DFT results

Crystal	Symmetry	Functional	Calculated energy difference ΔE (absorption onset minus band gap) [eV]	Photon energy at which the direct absorption coefficient reaches 10 μm⁻¹ [eV]	Optical absorption coefficient for vertical transitions at a wavelength of 589 nm [per μm]	Ideal solar cell efficiency for a 0.5 μm thick absorber with direct absorption only [%]
CdS	#186	r²SCAN+rVV10 shifted to the HSE06 gap	0.02	3.47	0.00	18.0
HgUI6	#2	r²SCAN+rVV10 shifted to the HSE06 gap	0.15	2.97	0.00	13.9
TaP4S4Cl5	#2	r²SCAN+rVV10 shifted to the HSE06 gap	0.12	3.75	0.00	9.0
Bi6FeP2O14F2	#15	r²SCAN+U shifted to the HSE06 gap	1.90	4.61	0.00	1.5
K3Sr2NpS6	C2/m	r²SCAN+rVV10 shifted to the HSE06 gap	0.45	2.92	0.038	11.2
RbNpBr6	C2/m	r²SCAN+rVV10 shifted to the HSE06 gap	0.54	2.43	2.2	18.3
Tl3ScU2Se6	C2/m	r²SCAN+rVV10 shifted to the HSE06 gap	0.04	1.44	19	32.3
AgFeO2	#15	r²SCAN+U shifted to the HSE06 gap	0.32	2.93	0.00	11.1
Li4NiFeO6	#5	r²SCAN+U shifted to the HSE06 gap	0.10	2.89	0.00	7.6
SrMgSi	#62	r²SCAN shifted to the HSE06 gap	0.23	1.55	50	6.4
RbAgSe3	#15	r²SCAN+rVV10 shifted to the HSE06 gap	0.57	1.84	11	17.1
Li3NiAl2O6	#2	r²SCAN+U shifted to the HSE06 gap	0.19	3.79	0.00	6.5
Sr2H2Po	#139	r²SCAN shifted to the HSE06 gap + spin-orbit coupling	0.53	2.93	2.4	16.7
Bi2VSe4	#12	r²SCAN+rVV10 shifted to the HSE06 gap	0.23	1.88	14	27.4
Ba2Mg2CuP3	#194	r²SCAN shifted to the HSE06 gap	0.76	2.16	8.6	13.2
GdH2Cl	#166	r²SCAN+rVV10 shifted to the HSE06 gap	0.37	3.39	0.00	4.7
AcWO4	#15	r²SCAN+U shifted to the HSE06 gap	0.20	4.29	0.73	18.4
Li3NiCo2O6	#12	r²SCAN+U shifted to the HSE06 gap	0.19	2.62	3.8	21.1
TlCaVCl6	#149	r²SCAN+U+rVV10 shifted to the HSE06 gap	0.26	4.30	0.00	4.8
Ag2Cu2TeO6	#12	r²SCAN shifted to the HSE06 gap	0.15	2.74	0.00	12.5
Tl3Hg2Cl7	I4/mmm	r²SCAN+rVV10 shifted to the HSE06 gap	0.84	3.56	0.00	7.7
Mg2BiBr	#63	r²SCAN+rVV10 shifted to the HSE06 gap	0.07	2.54	2.5	25.0
BiSb3Se6	P21/m	r²SCAN+rVV10 shifted to the HSE06 gap	0.32	1.65	24	21.1
ordered AlSb0.5P0.5	#122	r²SCAN+rVV10 shifted to the HSE06 gap	1.04	3.28	0.011	4.5
Na6FeS4	#186	r²SCAN shifted to the HSE06 gap	0.02	4.71	0.00	10.1
hexagonal MoSi2	-	r²SCAN shifted to the HSE06 gap	0.72	1.65	32	9.1
LiTlPaS3	#63	r²SCAN shifted to the HSE06 gap	0.04	4.70	0.00	13.5
K2Hg2Te2Se	#12	r²SCAN+rVV10 shifted to the HSE06 gap	0.25	1.73	14	25.3
Bi2AlTe2BrCl4	C2/c	r²SCAN+rVV10 shifted to the HSE06 gap	0.48	2.69	2.2	15.3
Rb4Cu2SbP	#38	r²SCAN+rVV10 shifted to the HSE06 gap	0.56	2.54	0.58	17.0
AmBrCl	#62	r²SCAN+rVV10 shifted to the HSE06 gap	0.15	3.16	0.00	12.9
Cs2SnBr2Cl2	#139	r²SCAN+rVV10 shifted to the HSE06 gap	0.00	2.94	7.9	22.7